Simulation summary

- CuAl2 in I4/mcm, randomly placed Ti atoms on Al sites, 11.9 per 100 lattice sites, or 18% of the Al sites: PBEsol typical dNN(Ti–Ti) 3.03 Å, typical distance d(Ti–Cu) to the closest Cu atom 2.62 Å, typical distance d(Ti–Al) to the closest Al atom 2.71 Å, typical dNN(Cu–Cu) 2.39 Å, typical distance d(Cu–Al) to the closest Al atom 2.49 Å, typical dNN(Al–Al) 2.71 Å
- rhodium (Rh) in Fm-3m, cubic, Ti randomly substituted for Rh, c = 2.9/100 per lattice site: PBEsol typical dNN(Ti–Ti) 4.17 Å, typical distance d(Ti–Rh) to the closest Rh atom 2.63 Å, typical dNN(Rh–Rh) 2.66 Å
- intermetallic Al2Ti in Cmmm, orthorhombic, atomic site-swapping disorder, LRO parameter η = 0.74 (η = 1 perfectly ordered, η = 0 random), spins initialized parallel: PBEsol (remark: relaxed without spin) typical dNN(Ti–Ti) 2.83 Å, typical distance d(Ti–Al) to the closest Al atom 2.73 Å, typical dNN(Al–Al) 2.76 Å